Computed values

1. hydroxylated α-Al2O3(0001) (15.3 bridging OH/nm²), surface Al atom (bonded to 5 O; 1.4 Å below the adsorbate-free surface's top heavy atom) beside intact adsorbed WF6, surface concentration Γ = 0.73 nm⁻²: PBEsol ΔSCF on r2SCAN+rVV10 geometries (remark: its lab check passed, but had no case like this; its calibration, in a metal, may not carry over; a bond of the surface opens) aluminum 2p3/2 ionisation energy referred to the adsorbate-free surface's vacuum level after calibration against a single measured line 77.77 eV
2. bare RuAl(110), surface Al atom (bonded to 6 Ru and Al, and to F of the adsorbate; 0.2 Å above the adsorbate-free surface's top heavy atom; one of 2 alike) beside intact adsorbed WF6, coverage 1.00 per nm²: r2SCAN ΔSCF on r2SCAN+rVV10 geometries (remark: its lab check passed, but had no case like this; partly dissociated, with a bond stretched by over 18%; its calibration, in a metal, may not carry over; at best metastable, as a reacted form is lower) Al 2p3/2 BE (vs. E_F, one-point calibration to experiment) 72.41 eV
3. bare AlN(10-10), surface Al atom (bonded to 3 N, and to N of the adsorbate; level with the adsorbate-free surface's top heavy atom) beside intact adsorbed NH3, coverage 1.08 per nm²: r2SCAN ΔSCF on r2SCAN+rVV10 geometries (remark: its lab check passed, but had no case like this; its calibration, in a metal, may not carry over) aluminum 2p3/2 ionisation energy referred to the adsorbate-free surface's vacuum level after calibration against a single measured line 77.94 eV
4. clean (110)-oriented NiAl surface, surface Al atom (bonded to 6 Ni and 4 Al, and to Cl of the adsorbate; level with the adsorbate-free surface's top heavy atom; one of 2 alike) beside reacted SiH3Cl (split into SiH3 (on Ni) and Cl (on Al and Ni)), surface concentration Γ = 1.08 nm⁻²: PBEsol ΔSCF on r2SCAN+rVV10 geometries (remark: its lab check passed, but had no case like this; its calibration, in a metal, may not carry over; other products may be lower) Al 2p3/2 BE (vs. E_F, one-point calibration to experiment) 72.77 eV